DFT results

O2 adsorption on the pristine TiN(111) slab with Ti termination, coverage 1.08 per nm², reacted: split into 2 × O (on Ti), 1 O-O bond opened | r2SCAN+rVV10 (remark: the slab's magnetism is unchecked; the slab's magnetism is probably much exaggerated) | net atomic (Bader) charge on the original adsorbate atoms -2.53 e | work function shift upon adsorption 0.01 eV | absolute value of the Hirshfeld magnetic moment on the adsorbate 0.04 μB